Calculated properties

With r2SCAN, we obtain for the interchange of one Al atom and one Hf atom in Hf₂Al in I4/mcm (charge: 0) a swap energy ΔE_swap for two nearby atoms of 1.94 eV.
With HSE06, we obtain for N replacing O (N_O) in Rb₂Li₂SiO₄ in P1̄ (site multiplicity 2, Wyckoff letter i, coordinates 0.14, 0.36, 0.61) a (2+/+) level relative to the valence band maximum of 0.41 eV, a (2+/+) level's depth below the conduction band minimum of 5.32 eV, a (+/0) level relative to the valence band maximum of 1.00 eV, a (+/0) level's depth below the conduction band minimum of 4.73 eV, a (0/-) level relative to the valence band maximum of 2.85 eV and a (0/-) level's depth below the conduction band minimum of 2.88 eV.
With r2SCAN with HSE06 band edges, we obtain for Zr on Lu's site in Lu3Ga5O12 in Ia-3d (remark: further charges may be stable) an E_ZPL (hole capture, initial charge 0) of 4.45 eV, a reorganisation energy λ for hole capture by a centre of charge 0 of 0.82 eV, a mean phonon energy E_ph for capture of a hole by the 0 charge state of 67 meV, a lower bound on the Huang–Rhys factor S for hole capture in charge state 0 of 12.2, a classical barrier for nonradiative hole capture in charge state 0 of 4.02 eV and a peak photon energy emitted if hole capture by the 0 charge state is radiative of 3.63 eV.
Calculations on the (100) surface of NiSb2O6 in P42/mnm (ending in 3 O over NiSb2) with r2SCAN+U yield a surface energy of 1.48 J m-2.
With r2SCAN with HSE06 band edges, we obtain for interstitial Sr (Srᵢ) in cubic SrTiO₃ in Pm3̄m (at the allowed chemical potentials that minimize its formation energy) (remark: further charges may be stable; The perfect crystal gains by a distortion that a defect or a carrier set off in another calculation, so it is probably unstable at 0 K, and these numbers are for the undistorted form) a formation energy E_f of the defect with charge +2 for a Fermi level at the top of the valence band of -0.21 eV, a formation energy E_f of the defect with charge +1 for a Fermi level at the top of the valence band of 3.12 eV and a formation energy E_f of the defect with charge 0 for a Fermi level at the top of the valence band of 6.46 eV.
Calculations on N on O's site in Lu2O2(O2) in C2/m (site 4i at 0.4 0 0.55) with r2SCAN with HSE06 band edges yield a (+/0) level relative to the valence band maximum of 2.02 eV, a (+/0) level's depth below the conduction band minimum of 3.91 eV, a (0/-) level relative to the valence band maximum of 2.68 eV and a (0/-) level's depth below the conduction band minimum of 3.25 eV.
With r2SCAN+rVV10 with HSE06 band edges, we obtain for a S-on-W antisite (S_W) in 2H-WS₂ in P6₃/mmc (at the allowed chemical potentials that minimize its formation energy) a formation energy E_f of the defect with charge +2 for a Fermi level at the top of the valence band of 4.07 eV, a formation energy E_f of the defect with charge +1 for a Fermi level at the top of the valence band of 3.69 eV, a formation energy E_f of the defect with charge 0 for a Fermi level at the top of the valence band of 3.39 eV, a formation energy E_f of the defect with charge -1 for a Fermi level at the top of the valence band of 4.26 eV and a formation energy E_f of the defect with charge -2 for a Fermi level at the top of the valence band of 5.81 eV.
With HSE06, we obtain for a pair made of C replacing N and Ti replacing Al (C_N–Ti_Al) in wurtzite AlN in P6₃mc (remark: shallow levels aren't counted) a minimum stable charge of -1 e.